Crystal & Symmetry & Method & DMFT fractional weight of one magnetic ion species in the states at the poorer gap edge [%] \\
\hline
trirutile LiFe$_{2}$F$_{6}$ & P4$_{2}$nm & PBEsol+DMFT at 600 K & 93 \\